Simulation summary

According to LAK on r²SCAN geometries, an H atom (of a hydroxyl; nearest O at 0.997 and 1.76 Å; its O has Ga at 1.86 Å (which has 4 O), Ga at 1.93 Å (4 O)) at interstitial H (charge +1; as a hydroxyl; nearest metals Ga at 2.4 Å, Ga at 2.5 Å, Zn at 2.9 Å, Zn at 3.1 Å and Ga at 3.2 Å) in amorphous InGaZnO$_{4}$ with a low mass density of 5.24 g cm⁻³ (remark: such values missed their lab check, which had only other elements; a learned potential made the glass) has a quadrupole coupling C_Q of ²H of 0.201 MHz and a field-gradient asymmetry η of 0.14. According to LAK on r²SCAN geometries, an H atom (of a hydroxyl; nearest O at 1.016 and 1.47 Å; its O has Zn at 1.98 Å (which has 4 O), Ga at 2.08 Å (5 O), In at 2.21 Å (5 O)) at interstitial H (charge -1; as a hydroxyl; nearest metals Zn at 2.2 Å, Ga at 2.5 Å, Ga at 2.7 Å, In at 2.8 Å and Ga at 3.0 Å) in amorphous In-Ga-Zn oxide (In:Ga:Zn = 1:3:2) (remark: such values missed their lab check, which had only other elements; a learned potential made the glass; it may ionize in a larger cell; metals trap two of the electrons, and in HSE06 such forms are almost never as stable as charge +1; includes a lasting rearrangement of the glass) has a quadrupole coupling C_Q of ²H of 0.151 MHz and a field-gradient asymmetry η of 0.01. According to HSE06 on r²SCAN geometries, an H atom (neighbours Zn at 1.73 Å (which has 3 O), In at 1.97 Å (5 O); nearest O at 2.78 and 2.81 Å) at an O vacancy holding one H (charge -1; as H on metal; the missing O was bonded to 1 In, 2 Ga and 1 Zn; nearest metals Zn at 1.8 Å, In at 2.2 Å, Ga at 2.4 Å, Ga at 3.1 Å and Zn at 3.4 Å) in amorphous oxide with a metal composition of In:Ga:Zn = 1:2:1 (remark: such values missed their lab check, which had only other elements; a learned potential made the glass; it may ionize in a larger cell; metals trap two of the electrons, and in HSE06 such forms are almost never as stable as charge +1) has a quadrupole coupling C_Q of ²H of 0.053 MHz and a field-gradient asymmetry η of 0.27. According to HSE06 on r²SCAN geometries, an H atom (neighbours In at 1.85 Å (which has 5 O), In at 2.14 Å (4 O); nearest O at 2.56 and 2.78 Å) at an O vacancy holding one H (charge -1; as H on metal; the missing O was bonded to 3 In; nearest metals In at 2.1 Å, In at 2.1 Å, In at 3.1 Å, In at 3.6 Å and Ga at 3.7 Å) in amorphous oxide with a metal composition of In:Ga:Zn = 10:1:1 (remark: such values missed their lab check, which had only other elements; a learned potential made the glass; it may ionize in a larger cell; metals trap two of the electrons, and in HSE06 such forms are almost never as stable as charge +1; includes a lasting rearrangement of the glass) has a quadrupole coupling C_Q of ²H of 0.039 MHz and a field-gradient asymmetry η of 0.50.